First-principles data

Compound, Case, Functional, Remark, Result
an O vacancy near the interface of amorphous SiO2 on monolayer MoS2, "7.5 Å into the amorphous SiO2 from interface 1, at a site bonded to 2 Si", r2SCAN+rVV10, one site in one model; one charge is only metastable; the same calculation in HSE06 missed its lab check, defect level (+1/0) above the valence band edge of monolayer MoS2 -1.62 eV
S on O's site near the interface of amorphous HfO2 on monolayer MoS2, "1.4 Å into the amorphous HfO2 from interface 2, at a site bonded to 4 Hf", HISS, one site in one model; a metastable level in HSE06; includes a wider rearrangement of the stack; not converged with the cell's size; the same calculation in HSE06 missed its lab check, defect level (+2/+1) above the valence band edge of monolayer MoS2 2.11 eV
interstitial O near the interface of amorphous Al2O3 on monolayer MoS2, "0.2 Å into the monolayer MoS2 from interface 1, bonded to 1 S at charge 0, bonded to 1 Al + 1 S at charge -2", r2SCAN+rVV10, one site in one model; one charge is only metastable; includes a wider rearrangement of the stack; not converged with the cell's size; the same calculation in HSE06 missed its lab check, defect level (-1/-2) above the valence band edge of monolayer MoS2 1.85 eV